Crystal, Space group, Case, Functional, Remark, Result, measured
MnZrF8 (manganese zirconium fluoride), C2, -, r2SCAN+U, the crystal is unstable, F2 release energy 0.80 eV per molecule, -
AuSn2SiAs3, P1, -, r2SCAN+rVV10, -, ΔH_f -0.08 eV per atom, -
MgCr2C (magnesium chromium carbide), P63/mmc, (0001) surface plane, r²SCAN, -, electron work function 3.75 eV, -
NiFe2V4B7N7Br6Cl8, P1, -, r2SCAN+rVV10, the magnetic order is undecided, magnetic moment 0.00 μ_B/atom, -
Lu2Ge2O7, P41212, -, r²SCAN, -, crystallographic density D_x 7.22 g/cm^3; energy above the lowest-energy combination of other phases 25 meV/atom; cohesive energy E_c 6.07 eV per atom, -
CoAs (cobalt arsenide), I4/mmm, -, r2SCAN+rVV10, -, crystallographic density D_x 6.36 g/cm^3; cohesive energy E_c 4.04 eV per atom; DOS(E_F) 0.431 per eV per atom, CoAs (Pnma): density = 8.22 g/cm³ (300 K)
Fe-Al compound Fe3Al5, P4/mmm, -, r²SCAN, -, magnetic moment 0.00 μ_B/atom, -
Lu2Co3Ru, P63/mmc, no spin, r²SCAN, -, ΔH_f -0.15 eV per atom, -
Pb2Cd4HfO8 (lead cadmium hafnium oxide), I4/mmm, (110) surface plane, r²SCAN, perhaps lowered by a distortion, surface formation energy 0.38 J m⁻², -
Nb-Mn-Be compound Nb2Mn3Be, P63/mmc, (11-23) surface plane, r²SCAN, -, surface formation energy 2.52 J m⁻², -
SnVO3F, Pca21, -, r2SCAN+rVV10, -, ΔH_f -2.43 eV per atom, -
Ba2SnO3 (barium tin oxide), Pnma, -, r²SCAN, -, crystallographic density D_x 5.78 g/cm^3; cohesive energy E_c 5.09 eV per atom, -
GeRu2O5, P63/mmc, -, r²SCAN, -, average volume per atom 11.2 Å³ per atom, -
HfZrMoAu, P4/nmm, -, r²SCAN, -, magnetic moment 0.00 μ_B/atom, -
Cu5BO3Se, P1, -, r2SCAN+rVV10, -, crystallographic density D_x 5.74 g/cm^3; energy above the lowest-energy combination of other phases 89 meV/atom; cohesive energy E_c 4.68 eV per atom, -
WBeB (tungsten beryllium boride), Pnma, -, r²SCAN, -, bulk elastic modulus 273 GPa, -
Cs2SrCdI6 (cesium strontium cadmium iodide), P21/c, (110) surface plane, r2SCAN+rVV10, -, surface formation energy 0.25 J m⁻², -
VN (vanadium nitride), P63/mmc, -, r²SCAN, -, crystallographic density D_x 6.11 g/cm^3; energy above the lowest-energy combination of other phases 112 meV/atom; cohesive energy E_c 5.97 eV per atom; DOS(E_F) 0.34 per eV per atom, "VN (B1 rock-salt, Fm-3m): density = 6.102 g/cm³ (calculated from X-ray lattice constant); VN (NaCl type, Fm-3m): cohesive energy = 6.24 eV per atom"
Fe2O3 (iron oxide), P4122, -, r2SCAN+U, -, ΔH_f -1.66 eV per atom, Fe2O3 (R-3c): formation enthalpy = -825.5 kJ/mol (298 K)
HoMnB4 (holmium manganese boride), Pbam, -, r²SCAN, -, crystallographic density D_x 7.63 g/cm^3; energy above the lowest-energy combination of other phases -73 meV/atom; DOS(E_F) 0.29 per eV per atom, -
Ta-Cu compound Ta3Cu, Pm-3n, -, r²SCAN, -, ΔH_f 0.11 eV per atom, -
Ba2V5SbAs4, I4/m, "double counting: fixed, bands: pbesol, kelvin: 600", "PBEsol+DMFT at 600 K with a fixed double counting, paramagnetic", -, DMFT-calculated electronic gap of the paramagnet 0.0 eV; DMFT mass renormalization 2.19; Sommerfeld coefficient γ per formula unit from DMFT 62.6 mJ/(mol K²); largest screened local moment along one axis from paramagnetic DMFT 1.06 μB; largest unscreened (instantaneous) local moment along one axis within DMFT 2.16 μB, -
ScGe2 (scandium germanide), Cmcm, -, r²SCAN, -, ΔH_f -0.57 eV per atom, -
MgCrSi (magnesium chromium silicide), P4/nmm, -, r²SCAN, -, crystallographic density D_x 3.48 g/cm^3; energy above the lowest-energy combination of other phases 57 meV/atom; cohesive energy E_c 3.43 eV per atom; DOS(E_F) 0.45 per eV per atom, -
Ba2BiGaO6, Fm-3m, -, r²SCAN, -, calculated energy gap 0.00 eV, -
Na3Li2Fe3Zr4O15, P-62m, -, r²SCAN, -, average volume per atom 11.9 Å³ per atom, -
NbV3Cr4Al4, P-3m1, (11-20) surface, r²SCAN, -, electron work function 4.66 eV, -
Ag-Bi compound AgBi3, P-1, -, r2SCAN+rVV10, -, crystallographic density D_x 9.90 g/cm^3; energy above the lowest-energy combination of other phases 28 meV/atom; cohesive energy E_c 2.67 eV per atom; DOS(E_F) 0.18 per eV per atom, -
rocksalt-derived Mg2NbN3, C2/m, -, HSE06, -, "calculated smallest direct band-gap energy E_g,dir 2.17 eV", -
Mg-Ti-Au compound MgTi2Au, P4/mmm, -, r²SCAN, the magnetic order is undecided, magnetic moment 0.29 μ_B/atom, -
Tl4In2Se5 (thallium indium selenide), P4132, (110) surface plane, r2SCAN+rVV10, perhaps lowered by a distortion, surface formation energy 0.36 J m⁻², -
Bi2NiO5, P1, -, r2SCAN+U+rVV10, -, ΔH_f -1.18 eV per atom, -